[DFT (PBEsol)] Bi2PdCa6(10-10) surface (P-62m), 7.2 Å thick: γ_surf = 0.61 J/m^2
[r2SCAN+SOC] MgCd2ZnS4 (R3m), (11-20) surface, 6.0 Å film (remark: doubtful: it includes the strain energy of another functional's geometry): γ_surf = 0.53 J/m^2
[hybrid DFT (HSE06)] TiPd3 (I4/mmm), (100) surface, 7.7 Å film (remark: doubtful: it includes the strain energy of another functional's geometry): γ_surf = 1.86 J/m^2
[DFT (r2SCAN)] Zn4Pd5Sc(1 1 0) surface (P4/mmm), 4.5 Å thick: γ_surf = 1.21 J/m^2
[HISS+SOC] Mo2VNb(1 1 0) surface (Fm-3m), 8.8 Å thick (remark: doubtful: it includes the strain energy of another functional's geometry): γ_surf = 3.02 J/m^2
[SOGGA] Al3AuPt2Zr3(10-10) surface (P-62m), 11.8 Å thick: γ_surf = 2.26 J/m^2
[hybrid DFT (HSE06)] PtRh4Ta5(1 1 0) surface (P4/mmm), 4.0 Å thick (remark: doubtful: it includes the strain energy of another functional's geometry): γ_surf = 2.66 J/m^2
[optB88-vdW] Pd (Fm-3m), (111) surface, 13.4 Å film: γ_surf = 1.66 J/m^2 [experiment: Pd (fcc, Fm-3m): mean surface energy = 2.1 J/m²]
[r2SCAN+SOC] SrMnIrP2 (I-4m2), (100) surface, 3.9 Å film (remark: doubtful: it includes the strain energy of another functional's geometry): γ_surf = 0.87 J/m^2
[DFT (r2SCAN)] CoIrNb(10-10) surface (P6_3/mmc), 10.9 Å thick: γ_surf = 2.52 J/m^2
[HSE12s] RhKF6(11-20) surface (R-3), 11.2 Å thick (remark: doubtful: it includes the strain energy of another functional's geometry): γ_surf = 0.04 J/m^2
[SevenNet-0 (machine-learned potential)] AuZr(1 0 0) surface (P4/nmm), 12.3 Å thick: γ_surf = 1.57 J/m^2
[hybrid DFT (HSE06)] MgLa2Cu2 (P4/mbm), (101) surface, 7.0 Å film (remark: doubtful: it includes the strain energy of another functional's geometry): γ_surf = 0.97 J/m^2
[MACE-MPA-0 (machine-learned potential)] Co2SrPAs(1 0 0) surface (I4mm), 3.8 Å thick: γ_surf = 1.12 J/m^2
[BEEF-vdW] KLiS (P63/mmc), (11-20) surface, 8.3 Å film: γ_surf = 0.51 J/m^2
[r2SCAN+rVV10] Sc5MgN6(0 1 0) surface (C2/m), 4.7 Å thick: γ_surf = 3.47 J/m^2